{"compound": "WHfS₂Se₂", "space_group": "P3m1", "system": "external pressure of 0.5 GPa", "method": "PBE+D3(BJ)", "density of states within about 0.4 eV of the Fermi energy [states/eV per atom]": 0.189}
{"compound": "SnInTa₂S₄", "space_group": "P6̄m2", "system": "+0.75% [0001] uniaxial strain", "method": "DFT (LDA)", "density of states within about 0.4 eV of the Fermi energy [states/eV per atom]": 0.347}
{"compound": "HfTi3Si4", "space_group": "Pmc21", "method": "DFT (LDA)", "density of states within about 0.4 eV of the Fermi energy [states/eV per atom]": 0.374, "E − E(Pm ordering) [meV atom⁻¹]": 8.031}
{"compound": "Ga₄Ta₂ScYAs₄", "space_group": "C222", "system": "+2% [100] uniaxial strain", "method": "DFT-PBEsol", "density of states within about 0.4 eV of the Fermi energy [states/eV per atom]": 0.440, "strain energy per atom [meV atom⁻¹]": 3.975, "σ (uniaxial, tension positive) [GPa]": 3.493}
{"compound": "GeBiIn₃Te₇", "space_group": "P3m1", "method": "rVV10", "density of states within about 0.4 eV of the Fermi energy [states/eV per atom]": 0.324}
{"compound": "AlGa₃In₂P₆", "space_group": "Cm", "system": "external pressure of 6 GPa", "method": "DFT-PBEsol", "remark": "doubtful: the average over energy may be far from the value at the Fermi level itself, and can even change the other way", "density of states within about 0.4 eV of the Fermi energy [states/eV per atom]": 0.283}
{"compound": "SnSi₂", "space_group": "C2/m", "method": "LAK", "density of states within about 0.4 eV of the Fermi energy [states/eV per atom]": 0.096}
{"compound": "SnSi₁₁", "space_group": "C222", "system": "external pressure of 12 GPa", "method": "GFN1-xTB (tight binding)", "density of states within about 0.4 eV of the Fermi energy [states/eV per atom]": 0.480}